At the r²SCAN level, YLa₃O₆ (space group P3m1) (+1% biaxial strain in the (0001) plane) shows a m_e* of 1.18 mₑ. According to PBEsol, AlInCO (space group P6₃mc) (remark: doubtful: the gap is so narrow that the bands may be inverted) has a m_e* of 0.20 mₑ.